Computed values

With r2SCAN, we obtain for Y at the Σ5 (210)[001] symmetric tilt grain boundary in bcc Mo (most stable site, one solute atom per 0.89 nm²) a shortest Y-Mo distance from the solute of 2.79 Å, a Bader charge of the Y solute of 1.42 e and a Voronoi volume of the Y solute of 19.7 Å³.
With PBEsol, we obtain for the point defect $\mathrm{Li_{i}}$ in zinc-blende ZnS (in the lowest-energy configuration along its migration path) (remark: not checked against measurements) a relaxation volume (charge +1, Fermi level at the valence band top) of 10.9 Å³ and a relaxation volume (charge +1, Fermi level at the conduction band bottom) of 19.7 Å³.
Calculations on the gas-phase formation of Ti(NH$_{2}$)$_{2}$I$_{2}$ and HI from Ti(NH$_{2}$)I$_{3}$ and NH$_{3}$ by protonolysis with transition-state theory with Eckart tunneling on CCSD(T)//ωB97X-D3(BJ) (remark: the same calculation in ωB97M-V missed its lab check on rates; its basis overbinds saddles with such heavy atoms, so the barrier is probably too low) yield a log10 of the rate constant in cm³ molecule⁻¹ s⁻¹ (100 °C, high-pressure limit) of -21.9, a log10 of the rate constant in cm³ molecule⁻¹ s⁻¹ (200 °C, high-pressure limit) of -20.1, a log10 of the rate constant in cm³ molecule⁻¹ s⁻¹ (300 °C, high-pressure limit) of -19.0 and a log10 of the rate constant in cm³ molecule⁻¹ s⁻¹ (400 °C, high-pressure limit) of -18.1.
With PBEsol on rescaled r²SCAN geometries, we obtain for the Ta_Ru + O_i defect complex in Ru (P6$_{3}$/mmc, No. 194) (96-atom host supercell) (remark: not checked against measurements; only an order of magnitude, with no vibrational entropy) a log10 of the equilibrium pairing constant (the pairs' concentration over the product of the lone atoms', all per host atom, in dilute solution at 100 °C) of 8.2 and a log10 of the equilibrium pairing constant (the pairs' concentration over the product of the lone atoms', all per host atom, in dilute solution at 400 °C) of 4.8.